First-principles data

USbAsO6, 2D form, +3% in-plane biaxial strain; HSE (remark: doubtful); E_vac − E_CBM: 3.35 eV